Computed values

In2Se5 (P1) was studied in OFR2, where its computed widest gap near the Fermi level equals 1.187 eV and its computed gap between filled and empty levels equals 1.187 eV.